DFT results

Q: What does PBEsol give for GaAl3P3Sb (Amm2)?
A: The heat of formation is -0.4 eV atom⁻¹.

Task: estimate the r²SCAN+SOC result for ZrZn5 (#65).
Answer: density of electronic states g(E) within roughly 0.2 eV on either side of the Fermi level 0.353 states/eV per atom

Q: What does TPSS give for CaMgRh2N2 (#69) (remark: doubtful: it includes the strain energy of another functional's geometry)?
A: The heat of formation is -0.4 eV atom⁻¹.

Task: estimate the r2SCAN result for Ti4C2SSe (#187).
Answer: heat of formation -1.4 eV atom⁻¹

Q: What does PBEsol give for Sc2Rh2Zn (Immm)?
A: The heat of formation is -0.8 eV atom⁻¹.

Q: What does rev-vdW-DF2 give for AlGeTe3 (#162)?
A: The conduction-band effective mass is 0.09 m_0.

Task: estimate the PBEsol result for LiCd2GaS4 (#121) (-3% (001) biaxial strain).
Answer: average volume per atom 22 Å3/atom

Task: estimate the r²SCAN+D4 result for Rb2TeS2 (Cmc21).
Answer: calculated band gap 1.4 eV

Task: estimate the PBEsol result for CaScCu2Pb2 (#164).
Answer: heat of formation -0.3 eV atom⁻¹

Q: What does rev-vdW-DF2 give for ZrPt2S4Se2 (#8)?
A: The incompressibility is 41 GPa.

Task: estimate the LDA result for Cd3Zn3SeTe5 (P3m1) (+1% uniaxial strain along [0001]) (remark: doubtful: the gap is so narrow that the bands may be crossed or inverted).
Answer: calculated band gap 0.1 eV

Q: What does r2SCAN give for T′-phase La2CuO4 (-1% (001) biaxial strain)?
A: The ε⊥ (normal to the (001) plane) is 0.669 %.

Task: estimate the r2SCAN result for Ba2Ni3Ga (#25) (remark: without LO-TO splitting).
Answer: highest-frequency Γ mode without LO–TO splitting 220 cm-1

Task: estimate the PET-OMAD-S (machine-learned potential) result for ZnInGaSe4 (#82).
Answer: average volume per atom 25 Å3/atom

Task: estimate the HSE06 result for K2BiO3F (#107).
Answer: calculated minimum direct band gap 1.721 eV

Q: What does PET-MAD-S 1.6 (machine-learned potential) give for KLiBe2As2 (#164)?
A: The incompressibility is 49 GPa.

Q: What does r2SCAN give for TiAuCl6 (P-1) (on the lattice of ZrAuCl6)?
A: The max. atomic spin moment ms is 0.403 μ_B.

Task: estimate the GW (G₀W₀@HSE06) result for ferroelectric LiNbO3 (R3c) (+0.5% biaxial strain in the (11-20) plane).
Answer: calculated minimum direct band gap 5.705 eV
In the lab, unstrained LiNbO3 (R3c) shows a smallest direct gap of 4.0 eV (single crystal, 298 K, direct transition).

Task: estimate the PBE0-1/3 result for NaClF6 (#148).
Answer: calculated band gap 5.6 eV

Task: estimate the PBEsol result for Sr2AlNbO6 (#225).
Answer: heat of formation -3.1 eV atom⁻¹

Q: What does mTASK give for Cs2Li2SSe (#99)?
A: The calculated band gap is 4.8 eV.

Q: What does GFN1-xTB (tight binding) give for In5NP2As2 (#160) (-2.4% (0001) biaxial strain)?
A: The E_strained − E_unstrained is 9.378 meV/atom and the average in-plane stress (tensile positive) is -2.523 GPa.

Q: What does HSE06+D3 give for SrTe2O6 (#146)?
A: The density ρ is 5.372 g/cm³, the mean nearest-neighbour distance is 1.981 angstrom, the unit-cell edge length a is 5.959 angstrom, the c is 13.23 angstrom and the mean Te–neighbor distance (3 nearest neighbors) is 1.916 angstrom.

Q: What does LDA give for AgCd2GaSe4 (I-42m)?
A: The single-crystal elastic constant C44 is 25.24 GPa, the frequency of the highest optical mode at Γ in the computed cell is 241.7 cm-1, the VRH Poisson's ratio is 0.363, the longitudinal wave speed cL in a polycrystal is 3.829 km/s, the speed of sound (shear waves, polycrystal) is 1.775 km/s and the ΘD (elastic) is 201.9 K.

Q: What does MACE-MPA-0 (machine-learned potential) give for TiCu2Pt2 (I4/mmm)?
A: The heat of formation is -0.3 eV atom⁻¹.

Q: What does r2SCAN give for Ti3WO8 (#71)?
A: The average volume per atom is 11 Å3/atom.

Q: What does MACE-MPA-0 (machine-learned potential) give for MgYZn4 (#191)?
A: The frequency of the lowest Γ-point optical mode (negative values denote imaginary frequencies) is 68.39 cm-1.

Q: What does PBEsol give for ordered AgCl0.75Br0.25 (#121) (-1.5% axial strain in the [001] direction) (remark: doubtful)?
A: The mean electronic dielectric constant ε∞ is 4.420 and the directionally averaged long-wavelength refractive index is 2.102.

Task: estimate the PBEsol result for Y2CSe (P63/mmc).
Answer: single-crystal elastic constant C33 215.0 GPa, single-crystal elastic constant C44 75.39 GPa, VRH Poisson's ratio 0.221, longitudinal wave speed cL in a polycrystal 5.954 km/s, speed of sound (shear waves, polycrystal) 3.562 km/s and ΘD (elastic) 434.7 K

Q: What does mBJ give for NaZnAsO4 (#82)?
A: The calculated band gap is 5.7 eV.

Task: estimate the r2SCAN result for zinc-blende CdS (#216) (-1% axial strain in the [001] direction).
Answer: frequency of the lowest Γ-point optical mode (negative values denote imaginary frequencies) 226.7 cm-1, average lattice thermal conductivity at 300 K 15.20 W m⁻¹ K⁻¹, lattice thermal conductivity perpendicular to the c axis at 300 K 15.36 W m⁻¹ K⁻¹, c-axis lattice thermal conductivity at 300 K 14.88 W m⁻¹ K⁻¹ and isotopically pure lattice thermal conductivity κ_pure at 300 K, averaged over x, y and z 16.03 W m⁻¹ K⁻¹
In experiments on unstrained CdS (P63mc), the thermal conductivity is 15.9 W/(m K) (287 K). In experiments on unstrained CdS (greenockite, P63mc), the thermal conductivity is 14 W/(m K) (in the basal plane) and the thermal conductivity is 16 W/(m K) (along c).

Task: estimate the PET-OMat-S (machine-learned potential) result for FePTe (#14) (using the FeAsTe cell parameters).
Answer: frequency of the lowest Γ-point optical mode (negative values denote imaginary frequencies) 98.64 cm-1